Calculated properties

We ran DFT (r2SCAN) on an extra H atom in amorphous Cu60Zr40 (mean over cells, most stable site half filled in equilibrium with ideal H2 gas) (remark: this method missed its lab check on diffusion barriers; a learned potential made the glass) and found that its base-10 logarithm of the gas pressure in bar at 25 °C is -23.1, its base-10 logarithm of the gas pressure in bar at 100 °C is -17.1 and its base-10 logarithm of the gas pressure in bar at 400 °C is -6.3.
We ran DFT (r2SCAN) on an extra N atom in amorphous Ti37Al27C36 (mean over cells, most stable site half filled in equilibrium with ideal N2 gas) (remark: not checked against measurements; the glass itself settled at a site, which makes this unsure; a cell of the glass isn't fully settled; a most stable site has a host atom moved to another place, and a lower one may have been missed; a learned potential made the glass) and found that its base-10 logarithm of the gas pressure in bar at 25 °C is -73.1, its base-10 logarithm of the gas pressure in bar at 100 °C is -56.6 and its base-10 logarithm of the gas pressure in bar at 400 °C is -27.4.
We ran PBEsol on rescaled r2SCAN geometries on one oxygen atom introduced into the amorphous Ni$_{60}$Nb$_{40}$ structure (mean over cells, equilibrium with ideal triplet O$_2$ gas at half occupancy of the most stable site) (remark: not checked against measurements; a most stable site has a host atom moved to another place, and a lower one may have been missed; a learned potential made the glass) and found that its base-10 logarithm of the gas pressure in bar at 25 °C is -111.0, its base-10 logarithm of the gas pressure in bar at 100 °C is -86.8 and its base-10 logarithm of the gas pressure in bar at 400 °C is -44.1.